Task: estimate the DFT-HSE06 result for a H_i center in zircon-type hafnium silicate (at the energy minimum of the migration path) (remark: not checked against measurements).
Answer: relaxation volume at charge +1, Fermi level at the top of the valence band 1.9 Å3 and trace of the relaxation volume tensor for q = +1, EF at the CBM 5.8 Å3